Simulation summary

## rock-salt tin antimonide in Fm-3m, (1 1 0) facet, 17.2 Å thick film
PBE results
remark: doubtful: it includes the strain energy of another functional's geometry
surface energy γ: 0.3 J/m2

## epsilon-tantalum nitride in P-62m, (10-10) facet, 16.5 Å thick film
PET-OMAD-S (machine-learned potential) results
surface energy γ: 2.5 J/m2

## Al5P2As3 in I-4m2, (1 0 0) facet, 5.9 Å thick film
LDA results
remark: doubtful: it includes the strain energy of another functional's geometry
surface energy γ: 1.1 J/m2

## MoPt2 in Immm, (010) surface, 3.9 Å film
PBEsol results
surface energy γ: 3.0 J/m2

## barium zinc fluoride (BaZnF4) in Cmc21, (1 1 0) facet, 8.0 Å thick film
RPBE results
remark: doubtful: it includes the strain energy of another functional's geometry
surface energy γ: 0.5 J/m2

## Mg3F2Br4 in I4/mmm, (1 0 0) facet, 3.9 Å thick film
WC results
remark: doubtful: it includes the strain energy of another functional's geometry
surface energy γ: 0.3 J/m2

## fluorite-type cobalt disilicide in Fm-3m, (3 1 1) facet, 9.6 Å thick film
revPBE results
remark: doubtful: it includes the strain energy of another functional's geometry
surface energy γ: 1.9 J/m2

## Cu2HfP2 in P-3m1, (0001) facet, 18.2 Å thick film
PBE results
remark: doubtful: it includes the strain energy of another functional's geometry
surface energy γ: 0.6 J/m2

## Ca2Ti2MnO8 in C2/m, (110) surface, 15.6 Å film
PBEsol results
surface energy γ: 1.0 J/m2

## MgMn2Ir in Ama2, (1 0 0) facet, 6.7 Å thick film
PBE results
remark: not the ground state
surface energy γ: 1.4 J/m2

## Hg2Zn3S4Se in Imm2, (0 1 0) facet, 7.9 Å thick film
r2SCAN+D4 results
remark: doubtful: it includes the strain energy of another functional's geometry
surface energy γ: 0.5 J/m2

## fluorite-type platinum dialuminide in Fm-3m, (1 1 1) facet, 17.0 Å thick film
PW91 results
remark: doubtful: it includes the strain energy of another functional's geometry
surface energy γ: 1.2 J/m2

## TiCoCuAl in P4mm, (1 1 0) facet, 4.0 Å thick film
PBE results
remark: doubtful: it includes the strain energy of another functional's geometry
surface energy γ: 1.6 J/m2

## wurtzite magnesium telluride in P63mc, (11-20) facet, 16.0 Å thick film
r²SCAN results
remark: doubtful: it includes the strain energy of another functional's geometry
surface energy γ: 0.4 J/m2

## TaNbAsP in Imm2, (010) surface, 8.5 Å film
MACE-MPA-0 (machine-learned potential) results
surface energy γ: 2.2 J/m2

## rock-salt ScP in Fm-3m, (001) surface, 10.6 Å film
MACE-MPA-0 (machine-learned potential) results
surface energy γ: 0.9 J/m2

## GaAlNAs in P3m1, (11-20) facet, 5.3 Å thick film
PBE results
remark: doubtful: it includes the strain energy of another functional's geometry
surface energy γ: 0.4 J/m2

## TiTaC2 in R-3m, (10-10) surface, 4.5 Å film
PET-OMAD-S (machine-learned potential) results
surface energy γ: 4.3 J/m2

## γ′-TaCo3, (1 1 1) facet, 10.4 Å thick film
MACE-MPA-0 (machine-learned potential) results
surface energy γ: 2.6 J/m2

## GaAl2As3 in Imm2, (1 0 0) facet, 6.0 Å thick film
PW91 results
remark: doubtful: it includes the strain energy of another functional's geometry
surface energy γ: 0.8 J/m2

## wurtzite lithium chloride, (11-20) facet, 13.7 Å thick film
r²SCAN results
remark: doubtful: it includes the strain energy of another functional's geometry
surface energy γ: 0.3 J/m2

## HfPtSi2 in Pmc21, (010) surface, 20.4 Å film
MACE-MPA-0 (machine-learned potential) results
surface energy γ: 2.3 J/m2

## LiCuClBr in P3m1, (11-20) facet, 3.9 Å thick film
PET-MAD-S 1.6 (machine-learned potential) results
surface energy γ: 0.2 J/m2

## rutile SnO2 in P42/mnm, (001) surface, 8.0 Å film
PBE+D3(BJ) results
remark: doubtful: it includes the strain energy of another functional's geometry
surface energy γ: 2.2 J/m2

## HfMoCN in P3m1, (11-20) facet, 4.5 Å thick film
MACE-MPA-0 (machine-learned potential) results
surface energy γ: 2.2 J/m2

## hcp gold in P63/mmc, (0001) facet, 12.0 Å thick film
PET-OMat-S (machine-learned potential) results
surface energy γ: 0.6 J/m2
observed: Au (Fm-3m): mean surface energy = 1.41 J/m² (at melting point, in vacuum, zero creep)

## ZrTiO4 in C2/m, (100) surface, 6.1 Å film
PBEsol results
surface energy γ: 0.5 J/m2

## rammelsbergite (NiAs2) in Pnnm, (001) surface, 5.4 Å film
PBEsol results
surface energy γ: 1.3 J/m2

## LiPN2 in I-42d, (1 1 0) facet, 4.8 Å thick film
PBE results
surface energy γ: 1.8 J/m2

## delta-Al3Ni2 in P-3m1, (10-10) surface, 7.0 Å film
SevenNet-0 (machine-learned potential) results
surface energy γ: 1.7 J/m2

## Pt2SeTe3 in Cm, (0 1 0) facet, 4.0 Å thick film
r²SCAN results
remark: doubtful: it includes the strain energy of another functional's geometry
surface energy γ: 0.6 J/m2

## Cd2SeS in Pmn21, (1 0 0) facet, 6.4 Å thick film
revTPSS results
remark: doubtful: it includes the strain energy of another functional's geometry
surface energy γ: 0.3 J/m2